{"formula": "monoclinic Sc2Sb2S3Te3", "sg": "C2/m", "xc": "hybrid DFT (HSE06)", "remark": "doubtful: the step to a band edge, which was taken from another method's bands, may not hold here", "calculated smallest direct gap [eV]": 0.970}
{"formula": "trigonal Rb2PtF6", "sg": "P-3m1", "xc": "DFT-PBE", "remark": "without LO-TO splitting", "highest-frequency Γ mode without LO–TO splitting [cm-1]": 550}
{"formula": "trigonal InAlP2", "sg": "P3m1", "case": "+2% uniaxial strain parallel to [1-100]", "xc": "DFT-PBEsol", "harmonic mean of the directional hole effective masses [m_e]": 0.263, "strain energy per atom [meV atom⁻¹]": 2.781, "uniaxial normal stress (compression negative) [GPa]": 2.047}
{"formula": "hexagonal WMoTe4", "sg": "P-6m2", "xc": "rev-vdW-DF2", "G_VRH [GPa]": 32.11, "VRH Young's modulus [GPa]": 76.09, "c11 [GPa]": 129.8, "c12 [GPa]": 28.41, "c13 [GPa]": 11.86}